Simulation summary

Compound; Symmetry; Functional; Hole mass (in the ab plane) [m_e]
Na3RuO5; P3_121; DFT (r2SCAN); 22